| formula | case | functional | remark | forward activation energy [eV] |
|---|---|---|---|---|
| a Ge dangling bond (backed by two Si and one Ge) near the interface of SiO2 on relaxed Si0.5Ge0.5(001) | 1.4 Å into the Si0.5Ge0.5 from interface 1, total charge 0, reaction: Ge-Cl + H2O → Ge-OH + HCl | r2SCAN meta-GGA | one path at one site in one model; an end point may not be fully relaxed; more than one step, with one saddle converged; not checked against measurements | 0.85 |